First-principles data

At the HISS level, the oxygen vacancy with an added nitrogen atom near the interface of amorphous SiO<sub>2</sub> deposited on β-Ga<sub>2</sub>O<sub>3</sub>(-201) (β-Ga<sub>2</sub>O<sub>3</sub>, 1.0 Å from interface 1) (remark: one site in one model; shallow levels aren't counted; the passivant doesn't stay bonded at the defect; includes a wider rearrangement of the stack; a more oxidized form may be more stable) shows a stable charge with the Fermi level at the VBM of β-Ga2O3 of 5 e and a stable charge with the Fermi level at the CBM of β-Ga2O3 of -1 e.